* isolated slab with 8 metal-atom layers built from bulk P42/nmc ZrO2 in the (112) orientation, indices defined for lattice constants 3.6, 3.6, 5.2 Å, nothing adsorbed: one-shot HSE06 on r²SCAN+rVV10 orbitals and geometries (remark: not checked against measurements; it may have no barrier to the lower form; only metastable; the k-mesh can miss a band edge) energy from the valence band maximum to the vacuum level (average of both surfaces) 6.32 eV, χ (mean of both faces) 1.19 eV, calculated energy gap (counting any surface states) 5.13 eV
* unsupported (111) nanosheet comprising 4 cationic layers of orthorhombic Pca21-Hf0.5Zr0.5O2, polar c axis, layer-by-layer Hf/Zr ordering, no adsorbates: HSE06 on r²SCAN+rVV10 geometries (remark: this method missed its lab check; the k-mesh can miss a band edge) depth of the bulk valence band maximum below the vacuum level of the positive polar face 7.21 eV, ionization energy from the bulk VBM at the negative polar surface 8.82 eV
* unsupported (110) nanosheet comprising 8 cationic layers of orthorhombic Pca21-HfO2, c as the polar axis, biaxial strain of -1.5%, no adsorbates: HSE06 on r²SCAN+rVV10 geometries (remark: this method missed its lab check; the k-mesh can miss a band edge) ionization energy from the bulk VBM averaged over both surfaces 6.93 eV